Q: What does DFT (r2SCAN) give for La2Pt3Si in Pmm2 (remark: metallic, and in good metals electrons carry most of the heat)?
A: The electronic thermal conductivity by Wiedemann Franz at 300 K (PBEsol) is 13 W/(m K), the bulk over shear modulus is 4.38, the longitudinal sound speed is 3.62 km/s, the transverse sound speed is 1.51 km/s, the mean sound speed is 1.71 km/s, the Debye temperature is 181 K and the minimum lattice thermal conductivity is 0.47 W/(m K).

Task: estimate the DFT (r2SCAN) result for DyAu2Si2 in I4/mmm, No. 139.
Answer: plasma frequency 5.00 eV, rms Fermi velocity 8.43 ×10⁵ m/s, resistivity times mean free path 17.4 ×10⁻¹⁶ Ω m², lowest plasma frequency 4.83 eV, highest plasma frequency 5.09 eV and resistivity times mean free path along best axis 16.1 ×10⁻¹⁶ Ω m²